Computed values

gas-phase dissociative ionization e⁻ + SiI(OMe)2 → Si(OMe)2 + I⁺ + 2 e⁻
functional: PBE0-D3(BJ)//ωB97X-D3(BJ)
remark: not checked against measurements
thermodynamic threshold (T = 0 K): 11.90 eV

gas-phase dissociative ionization e⁻ + SiMe2(OtBu) → SiMe(OtBu)⁺ + CH3 + 2 e⁻
functional: r²SCAN-D4//ωB97X-D3(BJ)
remark: not checked against measurements
thermodynamic threshold (T = 0 K): 9.61 eV

gas-phase dissociative ionization e⁻ + TiCl3(NEtMe) → TiCl3 + NEtMe⁺ (rearranged) + 2 e⁻
functional: ωB97M-V//ωB97X-D3(BJ)
remark: not checked against measurements
thermodynamic threshold (T = 0 K): 8.09 eV

the gas-phase dissociative electron attachment e⁻ + ClO → O⁻ + Cl
functional: B2GP-PLYP-D3(BJ)//ωB97X-D3(BJ)
remark: not checked against measurements
thermodynamic threshold (T = 0 K): 1.14 eV

the gas-phase dissociative ionization e⁻ + Mo(NH2)4 → Mo(NH2)3 + NH2⁺ + 2 e⁻
functional: r²SCAN-D4//ωB97X-D3(BJ)
remark: not checked against measurements
thermodynamic threshold (T = 0 K): 13.90 eV

gas-phase dissociative ionization e⁻ + Me2SO → CH3SO⁺ + CH3 + 2 e⁻, parent molecule: dimethyl sulfoxide
functional: PBE0-D3(BJ)//ωB97X-D3(BJ)
remark: not checked against measurements
thermodynamic threshold (T = 0 K): 11.31 eV

gas-phase dissociative electron attachment e⁻ + n-C5H12 → CH3CH2CHCH2CH3 + H⁻, parent molecule: pentane
functional: CCSD(T)//ωB97X-D3(BJ)
remark: not checked against measurements
thermodynamic threshold (T = 0 K): 3.46 eV

dissociative electron attachment to gas-phase TeOF$_3$ yielding O⁻ and TeF$_3$
functional: r²SCAN-D4//ωB97X-D3(BJ)
remark: not checked against measurements
thermodynamic threshold (T = 0 K): 1.65 eV

the gas-phase dissociative ionization e⁻ + ZrOI2 → ZrI2⁺ + O + 2 e⁻
functional: CCSD(T)//ωB97X-D3(BJ)
remark: not checked against measurements
thermodynamic threshold (T = 0 K): 14.75 eV

the gas-phase dissociative electron attachment e⁻ + IrO2Cl → IrO2 + Cl⁻
functional: PBE0-D3(BJ)//ωB97X-D3(BJ)
remark: not checked against measurements
thermodynamic threshold (T = 0 K): -0.03 eV

reaction Cr(PF$_3$)(g) + e⁻ → Cr⁺(g) + PF$_3$(g) + 2e⁻
functional: PBE0-D3(BJ)//ωB97X-D3(BJ)
remark: not checked against measurements
thermodynamic threshold (T = 0 K): 7.18 eV

gas-phase dissociative electron attachment e⁻ + ZrCl2(OtBu) → ZrCl(OtBu)⁻ + Cl
functional: ωB97M-V//ωB97X-D3(BJ)
remark: not checked against measurements
thermodynamic threshold (T = 0 K): 4.29 eV

gas-phase dissociative electron attachment e⁻ + GaCl2(NHtBu) → GaCl2⁻ + NHtBu
functional: ωB97M-V//ωB97X-D3(BJ)
remark: not checked against measurements
thermodynamic threshold (T = 0 K): 0.34 eV

gas-phase dissociative ionization e⁻ + MoO(Me-amd) → Mo(Me-amd) + O⁺ + 2 e⁻, Me-amd: N,N'-dimethylacetamidinato
functional: r²SCAN-D4//ωB97X-D3(BJ)
remark: not checked against measurements
thermodynamic threshold (T = 0 K): 20.93 eV

the gas-phase dissociative electron attachment e⁻ + SiCl(NMe2)3 → Si(NMe2)3⁻ + Cl
functional: PBE0-D3(BJ)//ωB97X-D3(BJ)
remark: not checked against measurements
thermodynamic threshold (T = 0 K): 4.09 eV

gas-phase dissociative ionization e⁻ + GaMe2(CH2SiMe3) → GaMe2 + CH2SiMe3⁺ (rearranged) + 2 e⁻
functional: r²SCAN-D4//ωB97X-D3(BJ)
remark: not checked against measurements
thermodynamic threshold (T = 0 K): 9.62 eV